Compound	Case	Method	Remark	Result
the aqueous equilibrium [TiO(H2O)5]²⁺ + C2H5NO2 ⇌ [Ti(C2H4NO2)(OH)(H2O)3]²⁺ + 2 H2O	ligand, in any protonation state: acetohydroxamate	DLPNO-CCSD(T)/CBS//B3LYP-D4 plus ωB97M-V/SMD solvation with no outer waters	not checked against measurements, and ωB97M-V/SMD's mean absolute error on binding constants is 9.3 log units	log10 equilibrium constant (25 °C) -2.8
wurtzite Al0.67Sc0.33N(0001) thin-film capacitor with its top and bottom Mo(110) electrodes shorted together	8 cation planes thick, ordered alloy with zigzag chains of the rarer cation, bcc Mo strained to fit the film, abrupt single-domain model, with 1/3 N added for each outermost cation at its top interface, polarized toward the top interface, planes counted from the interface that the polarization points away from	r²SCAN+rVV10	not checked against measurements	layer-resolved density of states at E_F for cation layer 7 0.0040 per eV per cation; layer-resolved density of states at E_F for cation layer 8 0.034 per eV per cation
Ru on the Si site at the (101) twin boundary in MnP-type NiSi	0.99 solutes per nm² of boundary	RPBE	not checked against measurements; a lower structure may exist	segregation energy relative to the equivalent site in bulk NiSi (negative if bound), most stable site -1.18 eV
Si-Ge bond oxidation in SiGe (modeled as a Si(OH)3-Ge(GeH3)3 cluster) by peracetic acid (PAA) in aqueous solution	reactants plus 3 explicit H2O, etchant conc. 1 M, multistep oxidative route	r²SCAN-D4/SMD//B3LYP-D4	this method missed its lab check; ωB97M-V's barriers for Ge and SiGe are far above those from measured etch rates	Δ‡G at 25 °C (greatest increase from the reactants or any preceding local minimum) 56.8 kJ/mol; log₁₀(k_TST/s⁻¹) per bond (25 °C, [etchant] = 1 M) 2.8
the aqueous cleavage of the B-O bond of B(OH)2-OSi(OH)3 (a cluster model of borosilicate glass) by HF	6 further explicit waters, etchant at 1 mol/L, associative path	LC-ωPBE-D3(BJ)/SMD//B3LYP-D4	this method missed its lab check	Gibbs free energy of the product complex relative to the separated reactants at 25 °C 22.8 kJ/mol
indium gallium oxide (amorphous, 2 In per 1 Ga)	O atom (bonded to 2 In and 2 Ga; 2.60 Å from the defect) at an O vacancy holding one H (charge -1; as H on metal; the missing O was bonded to 3 In and 1 Ga; nearest metals In at 1.9 Å, Ga at 2.1 Å, In at 2.1 Å, In at 2.6 Å and In at 3.3 Å)	r²SCAN	not checked against measurements; a learned potential made the glass; the structure isn't a minimum in HSE06; it may ionize in a larger cell; metals trap two of the electrons, and in HSE06 such forms are almost never as stable as charge +1; without the cell's charged background, about 0.2 eV higher per unit of positive charge; with the core hole its sign may differ	ΔE_B(O 1s, initial state) with respect to the pristine-film O average 0.58 eV; initial-state contribution to the O 1s binding energy shift, referenced to the same atom with no defect present 0.52 eV
rock-salt MgO:B with 4 B substituting for Mg and 2 Mg vacancies, 16 formula units	lowest-energy config. found, stress = 0, SG Cm, pseudocubic a ≤ b ≤ c	PBEsol on r²SCAN+rVV10 geometries	not checked against measurements; the rock-salt cell is partly reconstructed	average a-axis dynamical effective charge of magnesium 1.97 e; mean Born charge of magnesium in the b direction 1.97 e; average c-axis Born charge of magnesium 2.00 e; average a-axis dynamical effective charge of boron 1.88 e; mean Born charge of boron in the b direction 1.88 e; average c-axis Born charge of boron 2.04 e
transition state of the oxygen-transfer reaction IrH(PF3)3 + N2O → IrH(O)(PF3)3 + N2 in the gas phase	reaction path with spin multiplicity 1	ωB97X-D3(BJ)	-	modulus of the imaginary frequency ω‡ 882 1/cm; overall charge on the first reactant's atoms by Hirshfeld (stockholder) partitioning 0.01 e